Computed values

Crystal  Space group  System  Functional  Remark  E_seg per Cr atom (bulk → relaxed cleavage surface, negative values weaken cohesion) [eV]  Relative change in relaxed W_sep vs. the pure crystal [%]
Al  Fm3̄m, #225  (111) cleavage through a layer of substitutional Cr on Al sites, 3.63 Cr per nm² or 1 per 4 primitive cells of the plane, neutral cell, cut between atomic planes 2.30 Å apart  PBEsol on rescaled r2SCAN geometries  the same calculation in r2SCAN missed its lab check  0.36  10.6